We ran HSE06 hybrid DFT on rhombohedral diindium trioxide (R3m, #160) (remark: doubtful: it includes the strain energy of another functional's geometry) and found that its formation energy from the elements is -1.6 eV atom⁻¹. Experimentally, In2O3 (Ia-3) has a formation enthalpy of -221.3 kcal/mol (298 K). We ran DFT-LDA on trigonal Ca2Al2Se5 (P-3m1, #164) and found that its formation energy from the elements is -1.3 eV atom⁻¹. When orthorhombic Ga2B3P5 (Imm2, #44) is calculated with SCAN (remark: doubtful: it includes the strain energy of another functional's geometry), the formation energy from the elements is -0.3 eV atom⁻¹. We ran PET-MAD-S 1.6+D3(BJ) (machine-learned potential) on orthorhombic Ca2Zn3Se4Te (Imm2, #44) and found that its formation energy from the elements is -1.2 eV atom⁻¹.